DFT results

hexagonal Y2Co2I [P-6m2], face: (0 0 1) by a learned potential, on slabs that it relaxed and DFT didn't → ⟨γ⟩_Wulff (MLIP-relaxed slabs, not DFT-relaxed) 0.85 J/m², relative area of the predominant {hkl} family on the equilibrium crystal shape (ECS), from MLIP-optimized slabs without DFT reoptimization 50 %, flatness of the Wulff polyhedron based on surface slabs relaxed only with a machine-learned force field 2.51, Wulff shape elongation (MLIP-relaxed slabs, no DFT relaxation) 1, equilibrium morphology sphericity (slabs optimised by ML potential, not by DFT) 0.82, area fraction of {001} facets in the Wulff shape (MLIP-relaxed slabs, no DFT relaxation) 50 %
elpasolite Cs2NaYBr6 [Fm-3m] by DFT (r2SCAN) → crystallographic density Dx 3.91 g/cc, E_hull (compound itself excluded from the hull) -15 meV/atom, cohesive energy of the solid 3.56 eV/atom; vs lab value: Cs2NaYBr6 (Fm-3m): density = 3.9 g/cm³ (Ce-doped)
ThRhP [I41md] by DFT (r2SCAN) → magnetic moment 0.00 μB per atom
LaCoGa2Ge [I4mm], (001) surface by RPBE → DFT-RPBE energy of side-by-side CH4 dissociation products 0.59 eV
cubic TaC, (100) surface by r²SCAN+rVV10 → E_surf 2.02 J/m²; vs lab value: TaC (phase not stated): mean surface energy = 1.29 J/m² (1373 K)
cubic AcRh3B [Pm-3m] by DFT (r2SCAN) (remark: the magnetic order is undecided) → magnetic moment 0.12 μB per atom
monoclinic Zr2Br6Cl [C2/m], (001) surface, against: TiO2 by band alignment (HSE06, as a correction to r²SCAN+rVV10) → CBO with respect to rutile TiO2 (HSE06, lowest-energy surface) 0.65 eV, energy barrier for hole transfer from rutile-phase TiO2 calculated with HSE06 -2.84 eV, lower of the electron and hole barriers from rutile TiO2 at the HSE06 level -2.84 eV
tetragonal YZrSb [I4/mmm] by r²SCAN+rVV10 → magnetic moment 0.11 μB per atom